Compound, Functional, Hole capture barrier ΔEb [eV]
C impurity in Al6Ga30N36, "HSE06 configuration-coordinate curves (equal parabolas), with PBE+U band edges corrected to HSE06", 0.238